Calculated properties

Calculations on Mo4GaTe4Se4 (F-43m) (+0.75% biaxial strain in the (001) plane) with PBEsol yield a density of states within about 0.4 eV of the Fermi level of 0.598 states/eV per atom, an energy relative to the unstrained cell of 0.375 meV/atom and a mean in-plane stress, positive in tension of 0.625 GPa.
With r2SCAN, we obtain for BaMgAg2Al (F222, #22) (I-4m2 order) a density of states within about 0.4 eV of the Fermi level of 0.555 states/eV per atom.
With AM05, we obtain for InSnBi (Pnma, #62) (+1.5% biaxial strain in the (010) plane, other dimensions held) a density of states within about 0.4 eV of the Fermi level of 0.546 states/eV per atom.
Calculations on PbGe14Si (P3m1, #156) (at 1 GPa) with LDA yield a density of states within about 0.4 eV of the Fermi level of 0.101 states/eV per atom.
Calculations on Sb5GaP5As (Pmm2, #25) with r2SCAN+D3(BJ)+SOC yield a density of states within about 0.4 eV of the Fermi level of 0.345 states/eV per atom.
With rev-vdW-DF2, we obtain for La8P4Se2S (C2/m, #12) a density of states within about 0.4 eV of the Fermi level of 0.527 states/eV per atom.
With r2SCAN, we obtain for NiPdIn2 (Pmmm, #47) (Pmmm order) a density of states within about 0.4 eV of the Fermi level of 0.401 states/eV per atom.
With r2SCAN+SOC, we obtain for Sn4Ta4TeSe3 (I4mm) (+1% biaxial strain in the (001) plane) a density of states within about 0.4 eV of the Fermi level of 0.394 states/eV per atom.
With AM05, we obtain for WPdSi (Pnma, #62) (on the lattice of TiPdSi) a density of states within about 0.4 eV of the Fermi level of 0.587 states/eV per atom.
Calculations on La2Pd3PtAgGa3 (Cm, #8) (-3% biaxial strain in the (001) plane) with HSE06 yield a density of states within about 0.4 eV of the Fermi level of 0.359 states/eV per atom.
With SOGGA11, we obtain for AlTa2W8 (C2/m, #12) a density of states within about 0.4 eV of the Fermi level of 0.595 states/eV per atom.
With PBEsol, we obtain for Ru2Ir9Co (P4/mmm, #123) (-1.2% biaxial strain in the (001) plane) a density of states within about 0.4 eV of the Fermi level of 0.966 states/eV per atom, a spin polarisation near the Fermi level of -0.97 %, an energy relative to the unstrained cell of 8.808 meV/atom and a mean in-plane stress, positive in tension of -8.580 GPa.
With r2SCAN, we obtain for ScNi2Si3 (I4/mmm, #139) (+2% uniaxial strain along [100]) a density of states within about 0.4 eV of the Fermi level of 0.461 states/eV per atom, an energy relative to the unstrained cell of 3.080 meV/atom and a uniaxial stress, positive in tension of 3.631 GPa.
Calculations on Mg3ZnHf4Co6 (Pm, #6) with HISS yield a density of states within about 0.4 eV of the Fermi level of 0.551 states/eV per atom.
Calculations on Zr3NiLiCuAl3 (P-62c, #190) (at 12 GPa) with optB88-vdW yield a density of states within about 0.4 eV of the Fermi level of 0.619 states/eV per atom.
With HSE06, we obtain for HfTa3Si2C6 (P3m1) a density of states within about 0.4 eV of the Fermi level of 0.179 states/eV per atom.